| formula | space group | system | theory | average DOS within approximately ±0.2 eV of the Fermi level [states/eV per atom] | energy relative to the unstrained structure [meV/atom] | ⟨σ_∥⟩ (tension positive) [GPa] |
|---|---|---|---|---|---|---|
| CoPtNi2Si4 | Pm | -1% biaxial strain in the (001) plane | r2SCAN meta-GGA | 0.281 | 2.848 | -3.615 |
| In3Lu | Pm-3m, #221 | ε_biax = -3.6% in the (001) plane | PBE+D3 | 0.436 | 22.29 | -4.535 |